* aluminum nitride, complex of Ge on the Al site and Ge on the Al site (GeAl–GeAl), charge -1, spin 1/2, about Cs symmetry, nucleus: Al with 4 N at 1.85 to 1.89 Å, 5.0 Å from the atom with the most spin: HSE06 (remark: this charge is never the stable one) aluminum-27 nuclear quadrupole coupling eQV_zz/h 1.46 MHz, asymmetry parameter η 0.80, integrated spin magnetization in the atom's Voronoi volume 0.003 electrons, s-orbital spin population in the atom's PAW sphere 0.001 electrons, net p-electron spin within the atom's projector augmented-wave sphere 0.001 electrons